Within transition-state theory on r²SCAN+rVV10, the reaction O-H* + MoO2Cl2 → O-MoO2Cl* + HCl at a full inhibitor layer of butyl(dimethylamino)dimethylsilane (bound by SiMe2(nBu)(NMe2) + H* → SiC6H15* + C2H7N; 2.1 per nm²) on amorphous SiO2 surface with an OH density of 4.1 nm⁻² (1.45 nm² cell, gas at 10 Pa) (remark: not checked against measurements; one patch of a glass that a learned potential made; the slab has a lower form; with estimated vibrations) is found to have a Arrhenius activation energy of the reaction from the adsorbed state (400 °C) of 0.85 eV, a log10 of the prefactor of the reaction from the adsorbed state in s⁻¹ (400 °C) of 12.3, a log10 of the rate constant of the reaction from the adsorbed state in s⁻¹ (400 °C) of 5.9, a log10 of the reverse rate constant in s⁻¹ (400 °C) of 10.4 and a log10 of the reaction probability per collision (400 °C) of -7.6.

Al at the Si position paired with interstitial O in 4H-SiC (space group P63mc, hexagonal) (4H polytype, charge 0, spin 1/2, on the quasi-cubic site of Si, about Cs symmetry, nucleus: Si with 4 C at 1.87 to 1.89 Å, 4.48 Å from the atom with the most spin, mean of 2 alike) was studied in DD-PBE0 on HSE06 geometries, where its net spin on the atom (in its Voronoi cell) equals 0.008 electrons.

The reaction [C6H17N2Si]* + Hf(NMe2)4 → NMe2* + [C6H17N2Si]Hf(NMe2)3* (Hf(NMe2)4 = tetrakis(dimethylamido)hafnium) at a full inhibitor layer of bis(dimethylamino)dimethylsilane (bound by SiMe2(NMe2)2 → SiC6H17N2* + ½ H2; 2.0 per nm²) on Mo (110), bare (1.54 nm² cell) was studied in r²SCAN+rVV10 (remark: not checked against measurements; from a constrained structure, not a true saddle), where its transition-state energy (relative to the separated reactants) equals 2.50 eV and its activation barrier (from the adsorbed state) equals 3.18 eV.

Within rev-vdW-DF2, the SiH3N(CH3)2* → N(CH3)2* + SiH3* reaction on nickel-terminated δ-Ni2Si(100) (axes b < a < c) (remark: this method missed its lab check; it probably has a faster way to split) is found to have an activation barrier from the adsorbed reactant of 0.89 eV and an energy of the transition state relative to the gas-phase reactant of -1.37 eV.

cyclo[C(C(C)(CH3))CCC(CH)CHCH]_ad + O_ad → cyclo[C(C(C)(CH3))CCC(C)CHCH]_ad + OH_ad on the (0001) surface of Ru was studied in rev-vdW-DF2 (remark: not checked against measurements), where its reaction energy (each species adsorbed separately) equals 0.68 eV.

Within DFT (r2SCAN), Cl segregated at the Σ5 (210)[001] symmetric tilt grain boundary in fcc Ir (substituting on the most compressed Ir site, one solute atom per 0.83 nm²) (remark: this method missed its lab check) is found to have a segregation energy from a substitutional site in bulk Ir (negative if bound) of -0.35 eV.

[WOF(OH)2(H2O)2] in water (distorted octahedral, doublet) was studied in B3LYP-D4/C-PCM with no outer waters, where its O-H bond length of the most positive H equals 0.974 Å, its zero-point energy equals 212.1 kJ/mol and its coordination number of W equals 6.

Within HSE06 (partly with r²SCAN force constants) + T-matrix and Boltzmann transport, As at the Si position in beta-Si3N4 (charge +1, no free-carrier scattering, 1e20 defects/cm³, 300 K, relaxation-time approximation) (remark: the same calculation in r2SCAN missed its lab check on dopants that give free carriers; the defect's scattering is probably a little low; this method makes the pure crystal's conductivity far too high) is found to have a phonon frequency (below which 50% of the heat is carried) of 3.6 THz and a phonon mean free path (below which 50% of the heat is carried) of 360 nm.

A Ga atom (bonded to 4 O; 3.74 Å from the defect) at an O vacancy holding one H (charge +1; as H on metal; the missing O was bonded to 1 In, 1 Ga and 1 Zn; nearest metals Ga at 1.7 Å, Zn at 2.0 Å, In at 2.3 Å, Ga at 2.8 Å and Ga at 3.3 Å) in low-density a-InGaZnO4 (ρ = 5.53 g/cm³) was studied in DFT (r2SCAN) (remark: not checked against measurements; a learned potential made the glass; includes a lasting rearrangement of the glass; without the cell's charged background, about 0.2 eV higher per unit of positive charge; with the core hole its sign may differ), where its initial-state Ga 1s binding-energy shift (relative to its element's mean in the defect-free film) equals 0.71 eV and its initial-state Ga 1s binding-energy shift (relative to the same atom without the defect) equals 0.26 eV.

Within r²SCAN+rVV10, the reaction B2H6(g) → BH3* + BH3(g) (dissociative adsorption) at the two atoms of one dimer (bare Si and bare Si) on otherwise Br-passivated Si(001)-2×1 surface (2.36 nm² cell) is found to have a zero-point correction to the adsorption energy before reaction of 0.03 eV and a zero-point correction to the reaction energy (from the separated reactants to the separated products) of -0.18 eV.

Within r²SCAN + a Boltzmann size-effect model, ScGe2 (space group Cmcm, orthorhombic) ((011) top surface, current in that plane and perpendicular to [100], single crystal with fully diffuse surfaces) (remark: not checked against measurements; its bulk resistivity comes from a calculation that missed its lab check) is found to have a square-wire resistivity at 295 K (5 nm wide) of 73.5 μΩ cm, a square-wire resistivity at 295 K (10 nm wide) of 50.9 μΩ cm and a square-wire resistivity at 295 K (20 nm wide) of 39.9 μΩ cm.

Within DFT (r2SCAN), Cu at the Ga position in beta-Ga2O3 (octahedral Ga site, neutral, 2 unpaired electrons) is found to have an on-site force constant of Cu (softest direction) of 14.6 eV/Å², an on-site force constant of Cu (intermediate direction) of 19.3 eV/Å² and an on-site force constant of Cu (stiffest direction) of 19.9 eV/Å².

Within HSE06 (partly with r²SCAN force constants) + T-matrix and Boltzmann transport, As at the N position in hexagonal GaN (neutral, 1e20 defects/cm³, 300 K, relaxation-time approximation) (remark: the same calculation in r2SCAN missed its lab check) is found to have a phonon frequency (below which 50% of the heat is carried) of 2.1 THz and a phonon mean free path (below which 50% of the heat is carried) of 840 nm.

the aqueous cleavage of the Ga-N bond of [Ga(OH)3-NH2]⁻ (a cluster model of GaN in an alkali) by HF with H3O⁺ (3 further explicit waters, etchant at 1 mol/L, its parts already together, a path on which the metal first binds the new group) was studied in ωB97M-V/C-PCM//B3LYP-D4 (remark: this method missed its lab check; the change with temperature is unreliable; the metal has fewer neighbors than in many solids, so may react far more easily than its film; the metal may hold too few waters; ωB97M-V's barriers on metals are below measured ones), where its log10 of the Eyring rate per bond in s⁻¹ (80 °C, 1 mol/L of preassociated etchant) equals 8.2.

the reaction CHF2OCH3(g) + e⁻ → CH3OCF2⁻(g, rearranged) + H(g) (parent molecule: difluoromethyl methyl ether) was studied in ωB97M-V//ωB97X-D3(BJ) (remark: not checked against measurements), where its thermochemical threshold energy at 0 K equals 0.48 eV.

An N atom (in C6H18HfN3; bonded to 2 C and Hf, and to Hf of the surface; one of 2 alike) of reacted Hf(NMe2)4 (split into C6H18HfN3 (on Hf and O) and C2H7N (with H from the slab, with no bond to the surface)) on hydroxylated (-111) surface of monoclinic HfO2 with 2.3 terminal and 2.3 bridging OH groups per nm² (coverage 0.76 per nm²) was studied in r²SCAN ΔSCF on r²SCAN+rVV10 geometries (remark: its lab check passed, but had no case like this; other products may be lower), where its core-level N 1s binding energy (from the vacuum level of the adsorbate-free surface, calibrated to one measured line) equals 403.06 eV.

the NiAl(110)-supported Ag_2 cluster (bare support) (lowest form found, unreacted with the surface) was studied in RPBE (remark: the same calculation in r2SCAN+rVV10 missed its lab check), where its binding energy per atom against isolated adatoms (positive if bound) equals 0.01 eV, its energy to detach one atom as an isolated adatom equals 0.03 eV, its energy per atom relative to the bulk metal equals 0.03 eV and its binding energy per atom against free atoms (positive if bound) equals 1.98 eV.

the gas-phase dissociative ionization e⁻ + MeCH=NH → HCNH⁺ + CH3 + 2 e⁻ (parent molecule: ethanimine) was studied in CCSD(T)//ωB97X-D3(BJ), where its thermochemical threshold energy at 0 K equals 10.80 eV.

a pair of neutral N and La atoms in vacuum (lowest electronic state found, the interaction energy over the bare nuclei's repulsion) was studied in scalar-relativistic r²SCAN (remark: not checked against measurements; r2SCAN's free La atom has a configuration that isn't the lowest in CCSD(T)), where its screening function (1.4 Å apart) equals -0.000130 and its screening function (1.5 Å apart) equals -0.000951.

an O-vacancy center (2 adjacent O exchanged for 2 N) near the interface in model 2 of the all-amorphous SiO2-on-InGaZnO4 heterostructure (6.6 Å into the amorphous InGaZnO4 from interface 1) was studied in DFT (r2SCAN) (remark: one site in one model; one charge is only metastable; the defect moves or rebonds away from this site; an unsure charge correction; the same calculation in HSE06 missed its lab check), where its transition level above valence band of amorphous InGaZnO4 (+2/+1) equals 3.26 eV.

Within DFT-PBEsol, vacancy-compensated Al-doped Pca2₁ ZrO2, Al on 12.5% of cation sites and vacancies on 3.12% of O sites (stress-free, one quasi-random Zr28Al4O62 cell, uniform polarization reversal with oxygen crossing the cation planes, through Pbcm) (remark: the same calculation in r2SCAN+rVV10 missed its lab check; the polar phase is strongly distorted; real films switch at far lower fields) is found to have an intrinsic coercive field from the path's steepest slope (forward) of 18.3 MV/cm and an intrinsic coercive field from the path's steepest slope (backward) of 13.9 MV/cm.

Within rev-vdW-DF2, Ti(CH3)2Cp2 adsorbed on Al-terminated Al3Ti(110) (remark: some starts fell apart, so it may be short-lived) is found to have a longest Ti-C bond length within the adsorbate of 2.43 Å and a longest C-C bond length within the adsorbate of 1.42 Å.

an extra In atom in borosilicate glass with four B to 15 Si (mean over cells' lowest sites) was studied in r²SCAN+rVV10 on r²SCAN geometries (remark: not checked against measurements; the glass is a bond-switching model), where its transition level above valence band (+1/0) equals 4.69 eV.

Sc at the Al position paired with interstitial H in 2H-AlN (charge +1, Cs symmetry, local vibrational mode: the 2nd highest of 3, a bend or wag of H across its bond to N) was studied in RPBE at r²SCAN's lattice, where its harmonic wavenumber equals 967 cm-1.